First-principles data

[DFT (r2SCAN)] Zr2NiAsP (P63/mmc), (11-20) surface, 3.8 Å film: surface formation energy = 1.70 J/m^2
[TM] PtZnIn (F-43m), (110) face, 10.9 Å slab (remark: doubtful: it includes the strain energy of another functional's geometry): surface formation energy = 1.17 J/m^2